Computed values

Ag₈Ge (silver germanide) (#139) by BEEF-vdW (remark: doubtful: it includes the strain energy of another functional's geometry) → formation energy 0.07 eV/atom